cubic cerium dioxide, [001] axis strained uniaxially by -1.5% by r²SCAN → strain energy 3.291 meV/atom, stress along the uniaxial loading direction (positive for tension) -4.782 GPa
MgRb₂GeTe₄ (I-42m), (100) plane strained biaxially by -0.8% by GGA-PBEsol → strain energy 0.581 meV/atom, average in-plane normal stress (+ tensile, − compressive) -0.347 GPa
Zn₂AgCuRb₂Se₄ (C2/m), under uniaxial strain of -2.4% in the [100] direction, other dimensions fixed by MACE-MPA-0+D3(BJ) (machine-learned potential) → strain energy 2.246 meV/atom, stress along the uniaxial loading direction (positive for tension) -1.173 GPa
Zn₄S₃Te (R3m), [0001] axis strained uniaxially by -3% by Stillinger-Weber (force field) → strain energy 6.537 meV/atom, stress along the uniaxial loading direction (positive for tension) -3.229 GPa